Q: What does GGA-PBEsol give for a nanosheet of ZnSiS3 (space group No. 160) (3 ML)?
A: The density of states within about 0.2 eV of the Fermi energy is 0.237 states/eV per atom.

Q: What does GGA-PBE give for an AgCuZn2(110) slab (space group No. 123) (t_film = 6.4 Å)?
A: The electron work function is 4.4 eV.